Within r2SCAN, Y3Al2Sn2 (Immm) is found to have a n(Sn 5p) per atom summed over filled states of 3.0 and a normalized first moment of the occupied Sn 5p projected density of states about EF of -2.56 eV.
GdYO2(OH)2 (#6) was studied in r2SCAN, where its n(Gd 5d) per atom summed over filled states equals 1.2, its normalized first moment of the occupied Gd 5d projected density of states about the VBM equals -2.27 eV, its n(Gd 4f) per atom summed over filled states equals 7.1, its normalized first moment of the occupied Gd 4f projected density of states about the VBM equals -1.98 eV, its n(Y 4d) per atom summed over filled states equals 1.2 and its normalized first moment of the occupied Y 4d projected density of states about the VBM equals -2.24 eV.
thiogallate-type CdAl2S4 was studied in r2SCAN, where its basal-plane hole effective mass equals 2.9 m_e and its c-axis hole mass mh,c equals 3.0 m_e.
ZrAu4Zn3 (#166) was studied in r2SCAN, where its optical absorption per unit volume of a small spherical particle in water between 400 and 700 nm equals 18 μm²/μm³ and its optical absorption per unit volume of a small spherical particle in water between 700 and 1350 nm equals 4.2 μm²/μm³.
Within r2SCAN, NbRuB (#189) is found to have an electronic DOS at the Fermi energy of 0.55 per eV per atom.
Within r2SCAN, ScHf2ZnN (P4/mmm) is found to have a shortest Sc–N bond length of 2.17 angstrom, a shortest Hf–N bond length of 2.19 angstrom and a shortest Hf–Zn bond length of 3.08 angstrom.
HgWCl4 (#2) was studied in r²SCAN+U+rVV10, where its valence-band separation Ev1 − Ev2 within the VBM spin channel equals 0.05 eV.
Sr5In5Sn (#187) was studied in r2SCAN, where its electronic DOS at the Fermi energy equals 0.44 per eV per atom.
Within r²SCAN+rVV10, Bi(NO3)3 (#14) is found to have a shear modulus μ of 9.4 GPa, a Young's modulus E of 24.7 GPa, a Poisson's ratio of 0.31, a ρ_calc of 3.93 g/cm^3, an incompressibility K of 21.2 GPa and a universal anisotropy index A^U of 1.0.
KLa2NbO6 (#12) was studied in r2SCAN, where its shear modulus μ equals 47.1 GPa, its Young's modulus E equals 122 GPa, its Poisson's ratio equals 0.29, its ρ_calc equals 5.32 g/cm^3, its incompressibility K equals 98.2 GPa and its universal anisotropy index A^U equals 0.42.
Within r²SCAN+rVV10, C13H24OS2 (#4) is found to have a B/G of 1.95, a vl of 3.82 km s⁻¹, a shear wave velocity of 2.11 km s⁻¹, an average acoustic velocity of 2.35 km s⁻¹, a ΘD of 347 K and an amorphous limit of the lattice thermal conductivity of 1.1 W/mK.
MgZn6Mn12O24 (#1) was studied in r²SCAN+U, where its calculated VBM–CBM gap equals 0.8 eV.